DFT results

## Al2Ba [No. 129]
DFT (r2SCAN) results
E_form: -0.3 eV per atom